DFT results

the reaction CHCCC* → CHC* + C2* on Ru(0001) was studied in r²SCAN+rVV10//rev-vdW-DF2 (remark: the same calculation in rev-vdW-DF2 missed its lab check), where its activation energy (E$_a$) relative to the adsorbed reactant state equals 1.27 eV. the loss of one F atom from adsorbed BHF to the Mo(111) surface, leaving BH* and F* was studied in rev-vdW-DF2 (remark: this method missed its lab check), where its activation energy (E$_a$) relative to the adsorbed reactant state equals 0.36 eV.